DFT results

Q: What does WC give for the (100) surface of Al2CaSe4 [I422, no. 97] (11.2 Å film) (remark: doubtful: it includes the strain energy of another functional's geometry)?
A: The surface energy γ is 0.2 J/m².

Q: What does PBEsol give for NiFe3Mn [I4mm, no. 107]?
A: The average DOS within approximately ±0.2 eV of the Fermi level is 1.574 states/eV per atom, the electron spin polarization in an energy window around E_F is -23.36 %, the elastic constant C11 is 200.2 GPa, the elastic constant C12 is 201.6 GPa, the elastic constant C13 is 193.0 GPa and the elastic constant C33 is 219.9 GPa.

Q: What does MACE-MPA-0 (machine-learned potential) give for SnGaIr2Ba [P4/nmm, no. 129]?
A: The bulk modulus is 92 GPa.

Q: What does HSE06 give for Bi2Pd3S2 [I2_13, no. 199]?
A: The average DOS within approximately ±0.4 eV of the Fermi level is 0.199 states/eV per atom.

Q: What does optB88-vdW give for the (100) surface of SrAg2Zn2 [P4/nmm] (8.9 Å film) (remark: doubtful)?
A: The average DOS within approximately ±0.2 eV of the Fermi level is 0.478 states/eV per atom.

Q: What does MACE-MPA-0 (machine-learned potential) give for BaCuSn3 [I4mm]?
A: The VRH shear modulus G is 16.54 GPa, the Hill Young's modulus E_H is 44.46 GPa, the elastic constant C11 is 60.31 GPa, the elastic constant C12 is 40.91 GPa, the elastic constant C13 is 38.95 GPa and the elastic constant C33 is 69.24 GPa.

Q: What does HSE06 give for the (001) surface of Nb2Ta8Zr [C2/m, no. 12] (14.3 Å film)?
A: The calculated bandgap is 0.0 eV.

Task: estimate the r2SCAN result for a neutral missing As atom (VAs) (site 1 of 3) in AlIn4N2As3 [P1, no. 1] (30-atom cell).
Answer: mean outward relaxation of the nearest neighbours around the defect -0.231 angstrom and displacement d_max of the most displaced host atom 0.396 angstrom

Task: estimate the SG4 result for substitutional Sn on the Ga site (SnGa) (site 2 of 3) in Al3Ga4CuLa2 [C222, no. 21] (1 in 12).
Answer: average DOS within approximately ±0.4 eV of the Fermi level 0.349 states/eV per atom

Q: What does PBEsol give for substitutional W on the Ti site (WTi) in Nb5Ta2TiC4 [P3m1, no. 156] (1 in 4)?
A: The substitutional energy is 0.2 eV.

Task: estimate the vdW-DF2 result for ZnNiCaSr [R3m, no. 160].
Answer: average DOS within approximately ±0.4 eV of the Fermi level 0.695 states/eV per atom

Q: What does HSE06 give for the (010) surface of ordered In0.4Ga0.2Al0.4As [Imm2, no. 44] (8.3 Å film)?
A: The calculated E_g^dir is 1.859 eV.

Task: estimate the HSE06 result for GaCu7Si2 [I4/mmm, no. 139].
Answer: calculated bandgap 0.0 eV

Q: What does PBEsol give for substitutional In on the Al site (InAl) in AlCoPu [P-62m, no. 189] (11.1% In) (remark: doubtful)?
A: The unit cell dimension a is 6.633 angstrom, the c is 3.949 angstrom, the average distance from the impurity site to the 12 nearest atoms is 2.921 angstrom and the relative change in volume per atom is 1.660 %.

Task: estimate the LDA result for the (001) surface of Cu2Y3Mg4 [C2/m, no. 12] (7.6 Å film).
Answer: work function 3.3 eV

Q: What does WC give for lanthanum yttrium sulfide [P2_1/m, no. 11] (remark: doubtful: it includes the strain energy of another functional's geometry)?
A: The formation enthalpy is -2.2 eV/atom.

Task: estimate the PET-OMat-S (machine-learned potential) result for Sc5In3C4S4 [Cm].
Answer: polycrystalline shear wave velocity 3.763 km/s and Debye temperature Θ_D from the average sound velocity 493.4 K

Task: estimate the HSE06 result for GaNaCs2F6 [R-3m, no. 166].
Answer: calculated largest gap near E_F 8.466 eV and calculated HOMO-LUMO gap 8.466 eV

Task: estimate the r²SCAN+rVV10 result for MoNaF6 [Fm-3m, no. 225].
Answer: average DOS within approximately ±0.2 eV of the Fermi level 0.978 states/eV per atom, electron spin polarization in an energy window around E_F 100 % and largest atomic spin magnetic moment 0.645 Bohr magnetons

Q: What does HSE06 give for a neutral missing F atom (VF) in ReRb2FCl5 [I4mm, no. 107] (36-atom cell) (remark: doubtful: the result may have an error that comes from the set-up or the analysis)?
A: The largest atomic spin magnetic moment is 2.662 Bohr magnetons.

Task: estimate the r2SCAN result for a (100) film of HgCd2Te3 (about 14 Å thick ({11-20} on the underlying hexagonal axes)).
Answer: ionization potential (IP) 5.3 eV

Task: estimate the PBEsol result for neutral Ar at an interstitial site (Ar_{i}) in AuLa2Ge [P2_1/m, no. 11] (32-atom cell).
Answer: average DOS within approximately ±0.4 eV of the Fermi level 0.883 states/eV per atom

Task: estimate the LDA result for In4Ag3LiBa2 [P-4m2, no. 115] (remark: doubtful: it includes the strain energy of another functional's geometry).
Answer: formation enthalpy -0.3 eV/atom

Task: estimate the v2-sregTM result for Ta substituting for Ti in Ti4O5 [I4/m] (25% Ta).
Answer: average DOS within approximately ±0.4 eV of the Fermi level 0.416 states/eV per atom